DFT results

1. ε-FeSi (space group P213, No. 198), Ag substitutional on Fe, 1/32 substitution: r2SCAN total magnetic moment per cell 31 μB, maximum spin magnetic moment on a single atom 1.788 μB
2. tetragonal BPSe4 (space group I-4, No. 82), neutral P vacancy, 30-site supercell: PBEsol total magnetic moment per cell 0.925 μB, maximum spin magnetic moment on a single atom 0.067 μB
3. scheelite-type LiBiF4(101) surface, 14.3 Å thick film: SCAN+rVV10 electron affinity (EA) 2.01 eV
4. rhombohedral Pd3Te2(0001) surface (space group R32, No. 155), 10.6 Å thick film: r2SCAN E_vac − E_F 5.11 eV
5. monoclinic Ca3Sc2HfAs6 (space group C2/m, No. 12), neutral antisite Hf on the As sublattice (site 2 of 2), 36-site supercell: r2SCAN average nearest-neighbor outward relaxation at the defect site 0.232 Å, largest host-atom relaxation distance 0.603 Å
6. orthorhombic Mg2YAu(010) surface (space group Cmcm, No. 63), 15.2 Å thick film: r2SCAN E_vac − E_F 2.95 eV
7. TaNbC2 (space group P-6m2), Si substituting for C (next to 3 Nb and 2 Ta), 1 in 16: PET-OMAD-S (machine-learned potential) energy of substitution 2.87 eV
8. La6In2NO (space group Fm-3m), neutral C interstitial, 40-atom cell: HSE06 density of states N(E) averaged over approximately E_F ± 0.4 eV 0.392 states/eV per atom
9. Ta2Nb4C3 (space group Cm), neutral Nb vacancy (site 1 of 4), 27-atom cell: rev-vdW-DF2 density of states N(E) averaged over approximately E_F ± 0.4 eV 0.513 states/eV per atom
10. BaMg3La2 (space group P4/mmm), (101) surface, 11.4 Å film: HSE06 density of states N(E) averaged over approximately E_F ± 0.2 eV 0.967 states/eV per atom
11. monoclinic Ag4CdGe2S7 (space group Cc, No. 9), Sn substitutional on S (site 7 of 7), 1/14 substitution: PBEsol computed largest energy gap near the Fermi level 0.604 eV, computed highest occupied to lowest unoccupied eigenvalue gap 0.604 eV
12. Ta5Mo3 (space group C2/m), (010) surface, 4.8 Å film: HISS (remark: doubtful: it includes the strain energy of another functional's geometry) γ_surf 3.44 J/m2
13. monoclinic VNi5 (space group C2/m, No. 12): SevenNet-l3i5 (machine-learned potential) (remark: without LO-TO splitting) maximum zone-center phonon frequency (no LO-TO splitting) 285 cm⁻¹
14. triclinic Ti4Ir3 (space group P-1, No. 2), neutral Ir vacancy (site 3 of 3), 28-site supercell: PBEsol density of states N(E) averaged over approximately E_F ± 0.4 eV 0.819 states/eV per atom
15. trigonal ScGeSb3Te7 (space group P3m1, No. 156): r2SCAN+rVV10 lattice constant a 4.237 Å, c-axis length 24.08 Å
16. monoclinic SrYO (space group C2/m, No. 12): HISS computed band gap 0.00 eV